free-standing (-111) slab of monoclinic (P21/c) HfO₂ with 6 cation layers, 2 Hf of the second cation layer replaced by In, with 1 O vacancy, per 44 Å² cell, no adsorbates by LDA on r2SCAN+rVV10 geometries (remark: the same calculation in r2SCAN+rVV10 missed its lab check) -> segregation energy from the film's middle (negative if favorable) -0.077 eV per In